First-principles data

Formula  Space group  Theory  DOS(E_F) [per eV per atom]
SrCa6La  C2/m  r²SCAN  0.90
ordered InSn0.5Si0.5P2  Fmm2, #42  r²SCAN  0.062
La6Bi2AsTe3  C2/m  r2SCAN+rVV10  0.42
Zn3Ga6Sn  Cmc21, #36  r²SCAN  0.33
VGe2  I4/mmm, #139  r²SCAN  0.40
Ag3MnBr7  Cm  r2SCAN+U+rVV10  0.54
ScHf4N4  I4/m, #87  r²SCAN  0.32
Y2Co2Ag  Cmmm  r²SCAN  0.38
MoSb2S  C2/m, #12  r²SCAN  0.15
MgZn4Al  F-43m, #216  r²SCAN  0.33
Y3IrSe2  Fddd, #70  r²SCAN  0.64
Sc5CoCu2  Pbam, #55  r²SCAN  0.79
LaPt3S4  Pm-3n  r²SCAN  0.45
TbZn3  Pnma, #62  r²SCAN  0.43
NbNi2B4  Immm, #71  r²SCAN  0.39
ordered Ba0.75Sr0.25  P2/m, #10  r²SCAN  0.82
Ac2GaSi  P21/m  r²SCAN  0.44
Pd8Al2Se  C2/m, #12  r²SCAN  0.39
CaLaB12  Fm-3m  r²SCAN  0.073
PaIrAl5  P4/mmm, #123  r²SCAN  0.65
BaRhZn2In  P4/mmm, #123  r²SCAN  0.48
Co5Ir4  I4/mmm, #139  r²SCAN  1.08
Ta5W4Ir  P4/mmm, #123  r²SCAN  0.51
Ca3Ir2Si3  Cmcm, #63  r²SCAN  0.48
ScNiRh2  P4/mmm  r²SCAN  0.98
ordered VSe0.5S1.5  Pm, #6  r2SCAN+rVV10  0.24
NiPtSn  P21/m, #11  r²SCAN  0.53
Ca2Pt3Ga4Sn  P-4m2  r²SCAN  0.42
MgMnB4  Cmmm, #65  r²SCAN  0.088
Y2Cu4Ga3Si  P-4m2, #115  r²SCAN  0.40
Hf2Cr3Mn  C2/m, #12  r²SCAN  0.68
NiPt3B2  Pm, #6  r²SCAN  0.26